Calculations on VRe3P4 [Pmm2] with PET-OMat-S (machine-learned potential) yield an average volume per atom of 14.0 Å3/atom.

With MACE-MPA-0 (machine-learned potential), we obtain for Y2Pt2AsSb [R3m] a stiffness matrix element C44 of 26.83 GPa, a ν (Hill average) of 0.359, a longitudinal sound speed in the polycrystalline material of 4.014 km/s, a polycrystalline transverse sound velocity of 1.885 km/s and an elastic Debye temperature θD of 222.1 K.